First-principles data

Q: What does DFT (r2SCAN) give for Ti2Zn2Al7 [C2/m]?
A: The colour CIELAB (L*) is 80, the colour CIELAB (a*) is 1, the colour CIELAB (b*) is 2 and the colour CIELAB (C*) is 2.

Q: What does DFT (r2SCAN) give for monoclinic Ba-Pd-Ag compound Ba3Pd4Ag2 [C2/m]?
A: The colour CIELAB (L*) is 74, the colour CIELAB (a*) is -1, the colour CIELAB (b*) is 4 and the colour CIELAB (C*) is 4.

Task: estimate the DFT (r2SCAN) result for tetragonal Mg-Al compound Mg8Al [I4/mmm].
Answer: colour CIELAB (L*) 96, colour CIELAB (a*) 0.00, colour CIELAB (b*) 0.00 and colour CIELAB (C*) 0.00

Task: estimate the DFT (r2SCAN) result for rhombohedral Pt-Cu compound Pt4Cu [R-3m].
Answer: colour CIELAB (L*) 89, colour CIELAB (a*) 0.00, colour CIELAB (b*) 4 and colour CIELAB (C*) 4

Task: estimate the DFT (r2SCAN) result for Ag2Au6Sn [C2/m].
Answer: colour CIELAB (L*) 88, colour CIELAB (a*) 2, colour CIELAB (b*) 11 and colour CIELAB (C*) 11

Q: What does DFT (r2SCAN) give for monoclinic Pd-Au-Bi compound Pd6AuBi3 [C2/m]?
A: The colour CIELAB (L*) is 80, the colour CIELAB (a*) is 1, the colour CIELAB (b*) is 1 and the colour CIELAB (C*) is 2.

Q: What does r2SCAN+rVV10 give for Y6SiP2Te3 [C2/m]?
A: The colour CIELAB (L*) is 62, the colour CIELAB (a*) is 2, the colour CIELAB (b*) is -1 and the colour CIELAB (C*) is 3.

Q: What does DFT (r2SCAN) give for orthorhombic Ag-Al compound AgAl [Pmmn]?
A: The colour CIELAB (L*) is 87, the colour CIELAB (a*) is -1, the colour CIELAB (b*) is -2 and the colour CIELAB (C*) is 3.

Task: estimate the DFT (r2SCAN) result for La6AgAl [I4/mmm].
Answer: colour CIELAB (L*) 87, colour CIELAB (a*) -3, colour CIELAB (b*) 3 and colour CIELAB (C*) 4

Task: estimate the DFT (r2SCAN) result for ScNiZn [Pnma].
Answer: colour CIELAB (L*) 81, colour CIELAB (a*) 0.00, colour CIELAB (b*) -2 and colour CIELAB (C*) 2

Q: What does r2SCAN+rVV10 give for Y2BiSb [R-3m]?
A: The colour CIELAB (L*) is 69, the colour CIELAB (a*) is 1, the colour CIELAB (b*) is 0.00 and the colour CIELAB (C*) is 1.

Task: estimate the DFT (r2SCAN) result for Ba3Au2In [P4/mmm].
Answer: colour CIELAB (L*) 76, colour CIELAB (a*) -2, colour CIELAB (b*) 5 and colour CIELAB (C*) 6

Q: What does DFT (r2SCAN) give for orthorhombic La-Ni-Sn compound LaNi2Sn [Pmma]?
A: The colour CIELAB (L*) is 77, the colour CIELAB (a*) is -3, the colour CIELAB (b*) is 3 and the colour CIELAB (C*) is 4.

Task: estimate the DFT (r2SCAN) result for tetragonal Zr2BiSb2 (zirconium bismuth antimonide) [P4/mbm].
Answer: colour CIELAB (L*) 76, colour CIELAB (a*) -1, colour CIELAB (b*) 1 and colour CIELAB (C*) 1

Q: What does r2SCAN+rVV10 give for monoclinic AuBiSb (gold bismuth antimonide) [C2]?
A: The colour CIELAB (L*) is 84, the colour CIELAB (a*) is -1, the colour CIELAB (b*) is 3 and the colour CIELAB (C*) is 3.

Task: estimate the DFT (r2SCAN) result for tetragonal Sc-Pd-Ga compound Sc5PdGa2 [I4/mcm].
Answer: colour CIELAB (L*) 76, colour CIELAB (a*) 3, colour CIELAB (b*) 14 and colour CIELAB (C*) 14